Calculated properties

Formula  Space group  System  Functional  Remark  Result
clean amorphous InGaZnO4 surface  -  N atom (in C8H24N4Ta; bonded to 2 C and Ta, and to Ga of the surface) of the adsorbed product of the step Ta(NMe2)5 → Ta(NMe2)4* + NMe2*, surface coverage 0.86 nm⁻²  PBEsol ΔSCF on r2SCAN+rVV10 geometries  not checked against measurements; one small patch, and a learned potential made the glass; the product may have lower forms  core-level N 1s binding-energy shift relative to N bonded to 2 C and Ta in gaseous Ta(NMe2)5, a mean over 5 such atoms 1.34 eV
a-In2O3  -  O atom (of a hydroxyl; neighbours In at 2.23 Å (which has 6 O), In at 2.38 Å (5 O), In at 2.59 Å (5 O); H at 0.986 Å; 0.99 Å from the defect) at interstitial H (charge -1; as a hydroxyl; nearest metals In at 2.5 Å, In at 2.6 Å, In at 2.8 Å, In at 2.9 Å and In at 3.0 Å)  HSE06 ΔSCF on r2SCAN geometries  a learned potential made the glass; it may ionize in a larger cell; metals trap two of the electrons, and in HSE06 such forms are almost never as stable as charge +1; includes a lasting rearrangement of the glass; without the cell's charged background, about 0.2 eV higher per unit of positive charge  XPS chemical shift ΔEb of the O 1s level relative to its mean in the defect-free film 0.70 eV
bare Rh(111)  -  C atom (bonded to 3 H and Pt; one of 2 alike) of intact adsorbed Pt(MeCp)Me3, coverage 1.01 per nm²  r2SCAN on r2SCAN+rVV10 geometries  partly dissociated, with a bond stretched by over 18%  net Bader charge of the carbon atom in the ground state -0.09 e; final-state partial charge on C from Bader analysis, including the charge of the core hole -1.05 e; change in adsorbate Bader electron population from the ground state to the core-hole state (overestimates electron transfer) 0.89; difference between the highest and lowest initial-state C 1s shifts of like atoms 0.10 eV
Ru/Os(0001) (single adatom, B step, triangular microfacet)  -  -  transition-state theory on r2SCAN+rVV10  this method missed its lab check on barriers; functionals disagree on its spin  hopping rate per path along the step edge, at its foot, at 25 °C 2.2 s⁻¹; hopping rate per path along the step edge, at its foot, at 100 °C 520 s⁻¹; hopping rate per path along the step edge, at its foot, at 250 °C 270000 s⁻¹; hopping rate per path along the step edge, at its foot, at 400 °C 8.6e+06 s⁻¹
hydroxylated β-Ga2O3(010) with 5.8 terminal and 5.8 bridging OH per nm²  -  etch step *Ga + *OH + HF(g) + HF(g) → *Ga-F + HF(g) + H2O(g) (HF turning OH into H2O, with a second HF as the proton's relay), cell area 1.37 nm²  r2SCAN+rVV10  not checked against measurements; a better way to the gas may need less; a higher saddle may lie on the way; the saddle covers only a later part of the step  overall energy barrier (largest increase from any state to a subsequent one, including desorption) 2.18 eV
HCHO* → HCO* + H* on Ru(0001) precovered with 0.6 cymene nm⁻²  -  1.59 nm² cell, cymene: p-cymene  rev-vdW-DF2  not checked against measurements; an adsorbed state may be short-lived  surface reaction energy ΔE, each adsorbate in its own cell -0.26 eV
gas-phase abstraction Ti(N(CH3)2)2Cl2 + H → Ti(CH3NCH2)(N(CH3)2)Cl2 + H2  -  -  r2SCAN-D4//ωB97X-D3(BJ)  the same calculation in ωB97M-V missed its lab check on transition metals' reaction enthalpies  H(products) − H(reactants) at 298 K -75.6 kJ mol⁻¹
beta-Si3N4  -  Hf_Si–O_i, N↑ − N↓ equivalent to 0 μB at q = 0 and 1 μB at q = -1  r2SCAN  a lower electronic state was found; one charge is never the lowest (negative U); one vibration describes it poorly; such values missed their lab check  mean number of phonons emitted (Huang–Rhys factor) on relaxing in charge state 0 from the charge -1 geometry 47; effective phonon frequency ħΩ for charge state 0 in the 0/-1 configuration coordinate diagram 39 meV; mean number of phonons emitted (Huang–Rhys factor) on relaxing in charge state -1 from the charge 0 geometry 63; effective phonon frequency ħΩ for charge state -1 in the 0/-1 configuration coordinate diagram 47 meV
V_O defect in the interface region of a-La2O3 on a-HfO2  -  z = 5.4 Å into a-HfO2 (z = 0 at interface 1), bonding neighbors: 3 Hf  HSE06  one site in one model; a metastable level; the glass itself may hold the carrier; the carrier is trapped on other atoms nearby; this method missed its lab check  ε(0/-1) − E_VBM, a-La2O3 4.47 eV; CTL (0/-1) depth below the a-La2O3 CBM 0.26 eV; ε(0/-1) − E_VBM, a-HfO2 5.14 eV; CTL (0/-1) depth below the a-HfO2 CBM 0.41 eV
AlMo3  Pm-3n  point defect Sn_Al  RPBE on r2SCAN geometries  not checked against measurements  dissolution energy of Sn with elemental bulk Sn and Al as reference states 1.23 eV
the gas-phase ligand exchange WOF4 + SiCl4 → WOClF3 + SiCl3F  -  -  ωB97M-V//ωB97X-D3(BJ)  -  κ_Eck at 100 °C for the highest-lying TS 1; κ_Eck at 200 °C for the highest-lying TS 1; κ_Eck at 300 °C for the highest-lying TS 1; κ_Eck at 400 °C for the highest-lying TS 1
a free-standing (001) film of 6 cation layers cut from polar orthorhombic (Pca21) ZrO2  -  polar axis c, 1×2 cell, with 2 × (OH⁻ added on the positive face and H⁺ added on the negative face), doped with 2 In for Zr and 1 O vacancy per 53 Å² cell, dopants in the outermost cation layer at the polarization's positive face  r2SCAN on r2SCAN+rVV10 geometries  the same calculation in r2SCAN+rVV10 missed its lab check; includes a lasting rearrangement of the host; includes a rearrangement of a face with the dopants in the middle  energy change on moving In from the film's middle to the site, negative if favorable -0.135 eV per In
cubic BAs  F-43m  point defect Fe_B, electrically neutral, paramagnetic with 1 unpaired e⁻  HSE06 (partly with r2SCAN force constants) + T-matrix  not checked against measurements; leaves out scattering by the defect's spin or reorientation; rough, as its spin state depends on the k-points  lowest resonant phonon-scattering frequency, sharp or broad, from the scattering phase shifts 1.6 THz
rock salt MgO  -  F_O–Ti_Mg, charge +1, spin 1, about C4v symmetry, nucleus: O with 6 Mg at 2.09 to 2.11 Å, 4.69 Å from the atom with the most spin, mean of 4 alike  r2SCAN on HSE06 geometries  in a test radical the isotropic part was over 25% off the all-electron value  ¹⁷O isotropic hyperfine coupling constant -0.35 MHz; uniaxial hyperfine constant b of the oxygen-17 nucleus (A∥ = a + 2b) -0.13 MHz
hydroxylated monoclinic HfO2(-111), with 2.3 terminal OH and 2.3 bridging OH per nm²  -  Cl atom (in Cl4W; bonded to W, and to Hf of the surface; Cl-W 2.44 Å, Cl-surface Hf 2.73 Å; one of 2 alike) of the adsorbed product of the step O-H* + WCl5 → O-WCl4* + HCl, coverage 0.76 per nm²  r2SCAN on r2SCAN+rVV10 geometries  the product may have lower forms  net Bader charge of the chlorine atom in the ground state -0.62 e; final-state partial charge on Cl from Bader analysis, including the charge of the core hole 0.02 e; change in adsorbate Bader electron population from the ground state to the core-hole state (overestimates electron transfer) 0.21; difference between the highest and lowest initial-state Cl 2p3/2 shifts of like atoms 0.06 eV
the gas-phase ion-pair formation e⁻ + TiH(iPr)3 → Ti(iPr)3⁺ (rearranged) + H⁻ + e⁻  -  -  r2SCAN-D4//ωB97X-D3(BJ)  not checked against measurements  0 K thermochemical threshold energy 7.24 eV
ZrSiO4 (amorphous)  -  reaction Si-O + NH3 → Si-NH2 + H-O of one molecule with one Si-O bond, at one 1.68 Å bond picked for a low product, with the attacked Si bonded to 4 O, and the leaving O to 1 Si and 2 Zr at angles of 101° and 129° to the bond, with the molecule beside it, before it reacts  r2SCAN+rVV10  a learned potential made the glass; other bonds change too  d(Si–O) between the attacked and leaving atoms 1.66 Å; Si(attacked)–N(molecule) distance 3.44 Å; separation between the incoming molecule's N and the transferred H 1.03 Å; distance between the leaving O and the transferred H 4.90 Å
interstitial O atom near the interface of Al2SiO5 with GaN(0001)  -  3.1 Å into the amorphous Al2SiO5 from interface 2, the N face, (000-1), of GaN against Al2SiO5, bonded to 1 Al + 1 O at charge +1, bonded to 1 Al + 1 Si at charge -2  TASK  one site in one model; includes a wider rearrangement of the stack; the defect moves or rebonds away from this site; the same calculation in HSE06 missed its lab check  defect transition level (0/-2) above EV of GaN 1.03 eV
α-cristobalite SiO2(101) with a single-silanol density of 4.9 nm⁻²  -  reaction O-H* + POCl3 → O-POCl2* + HCl (first ligand exchange), cell area 1.63 nm²  r2SCAN+rVV10  -  TS bond length of the new H-Cl bond 1.80 Å; TS bond length of the new P-O bond 1.76 Å; saddle-point distance R(O···H) of the bond broken in the reaction 1.05 Å; saddle-point distance R(P···Cl) of the bond broken in the reaction 2.40 Å
Si-N bond breaking by HF(aq) plus H3O⁺(aq) in SiCN modeled as a SiF3-NHSi(CH3)3 cluster  -  1 M pre-complexed etchant, +3 explicit H2O, associative route  LC-ωPBE-D3(BJ)/SMD//B3LYP-D4  this method missed its lab check; the change with temperature is unreliable; another path, with a much lower barrier, may be taken instead; ωB97M-V's Si-N barriers are far below those from measured etch rates  common logarithm of the transition-state theory (TST) rate per bond per second with 1 molar pre-associated etchant at 80 °C 1.9
a-In-Zn-O (cation ratio In:Zn = 5:1)  -  O atom (neighbours Zn at 1.99 Å (which has 4 O), In at 2.10 Å (5 O), In at 2.20 Å (5 O), In at 2.38 Å (5 O); 3.97 Å from the defect) at an O vacancy (charge +2; the missing O was bonded to 4 In; nearest metals In at 2.2 Å, In at 2.2 Å, In at 2.4 Å, In at 2.4 Å and In at 3.0 Å)  LAK on r2SCAN geometries  such values missed their lab check; a learned potential made the glass  ¹⁷O quadrupole coupling C_Q (eQV_zz/h) -1.71 MHz; ηQ 0.06
Mg-substituted cubic BN (F-43m) ([Mg] = 5.3×10²¹ cm⁻³, 6.25% of B sites)  -  neutral dopants in a periodic supercell, undoped r2SCAN lattice parameters, without SOC  TASK on r2SCAN geometries  not checked against measurements  calculated host bandgap before doping 5.445 eV
the product complex of the gas-phase silylation Ni(CH2CHCH2)Cp + Si2Cl6 → Ni(SiCl3)Cp + SiCl3CH2CHCH2  -  singlet  PBE0-D3(BJ)//ωB97X-D3(BJ)  not checked against measurements  enthalpy relative to the separated reactants at 298 K -119.5 kJ mol⁻¹
4H-SiC  -  Ga_Si–Si_C, 4H polytype, charge 0, Cs symmetry, local vibrational mode: the 2nd highest of 2, in a phonon gap  HSE06 at r2SCAN's lattice  its lab check passed, but had no case like this  ν_harm 663 cm^-1
a-In-Ga-O (cation ratio In:Ga = 2:1)  -  O atom (bonded to 1 In and 3 Ga; to 3 Ga without the defect; 2.79 Å from the defect) at an O vacancy holding one H (charge -1; as H on metal; the missing O was bonded to 2 In and 2 Ga; nearest metals In at 1.9 Å, Ga at 1.9 Å, Ga at 2.1 Å, In at 2.6 Å and Ga at 3.5 Å)  HSE06 on r2SCAN geometries  such values missed their lab check; a learned potential made the glass; metals trap two of the electrons, and in HSE06 such forms are almost never as stable as charge +1  ¹⁷O quadrupole coupling C_Q (eQV_zz/h) 2.71 MHz
an adlayer of atomic Si on Al/Cu-terminated η2-CuAl(001) (axes b < c < a)  -  1.23 nm² cell  rev-vdW-DF2  at best metastable in rev-vdW-DF2  WF at 16.2 per nm² 4.66 eV; q_Bader per adsorbate (average, 16.2 nm⁻²) -0.21 e; WF at 17.0 per nm² 4.65 eV; q_Bader per adsorbate (average, 17.0 nm⁻²) -0.21 e
a-Ga-Zn-O (cation ratio Ga:Zn = 1:2)  -  O vacancy (charge +1; the missing O was bonded to 2 Ga and 1 Zn; nearest metals Zn at 1.4 Å, Ga at 2.1 Å, Ga at 2.5 Å, Ga at 2.7 Å and Ga at 3.3 Å)  r2SCAN  not checked against measurements; a learned potential made the glass; this form is never the stable one in HSE06  rms width of the whole ESR spectrum from In, Ga and H hyperfine coupling 72.9 mT; rms EPR linewidth ΔB_rms (whole pattern, In, Ga and H hyperfine structure, top-contributing nucleus left out) 1.9 mT; PR_spin (fraction of cell, ≈160 atoms) 0.044
the gas-phase protolysis Ti(OH)3I + H2O → Ti(OH)4 + HI  -  -  PW6B95-D3(BJ)//ωB97X-D3(BJ)  the same calculation in ωB97M-V missed its lab check on transition metals' reaction enthalpies  H(products) − H(reactants) at 298 K 24.4 kJ mol⁻¹
silylation channel of the gas-phase Pt(CH3)2(CO)2 + Si2H6 reaction leading to Pt(SiH3)(CH3)(CO)2 + SiH3CH3  -  -  transition-state theory with Eckart tunneling on PW6B95-D3(BJ)//ωB97X-D3(BJ)  not checked against measurements; a far lower saddle may exist  base-10 logarithm of the limiting high-pressure rate constant k∞ in cm³ molecule⁻¹ s⁻¹ at 100 °C -28.4; base-10 logarithm of the limiting high-pressure rate constant k∞ in cm³ molecule⁻¹ s⁻¹ at 200 °C -25.7; base-10 logarithm of the limiting high-pressure rate constant k∞ in cm³ molecule⁻¹ s⁻¹ at 300 °C -23.8; base-10 logarithm of the limiting high-pressure rate constant k∞ in cm³ molecule⁻¹ s⁻¹ at 400 °C -22.5
wurtzite BeO  P63mc  K on Be's site  DD-RSH-CAM  a lower state may be missing; this method missed its lab check on levels  ZPL energy for electron capture by the 0 charge state 8.51 eV; reorganization energy for electron capture by the q = 0 defect 1.60 eV; mean energy of the phonons coupled to electron capture by a center of charge 0 102 meV; lower bound on the Huang–Rhys factor S for electron capture in charge state 0 15.8; classical ΔEb for nonradiative electron capture at charge 0 7.44 eV; photoluminescence peak energy for radiative recombination of a conduction-band electron with the defect in charge state 0 6.91 eV
zinc blende GaAs  F-43m  point defect Ir_i, q = +2, S = 1/2, approximate Cs symmetry  DD-PBE0 on HSE06 geometries  -  summed spin population Σρ(As) 0.39 electrons; summed spin population Σρ(Ga) 0.19 electrons; summed spin population Σρ(Ir) 0.42 electrons
Bi2O2Se  I4/mmm  cleavage on the (001) plane, anti-ThCr2Si2-type structure, cut between atomic planes 1.81 Å apart, with Se outermost on one side and Bi on the other  r2SCAN  -  rigid-body separation energy E_sep at a crack opening of 0.15 Å 0.037 J/m2; rigid-body separation energy E_sep at a crack opening of 0.3 Å 0.141 J/m2; rigid-body separation energy E_sep at a crack opening of 0.45 Å 0.298 J/m2; rigid-body separation energy E_sep at a crack opening of 0.6 Å 0.492 J/m2; rigid-body separation energy E_sep at a crack opening of 0.8 Å 0.780 J/m2; rigid-body separation energy E_sep at a crack opening of 0.91 Å 0.944 J/m2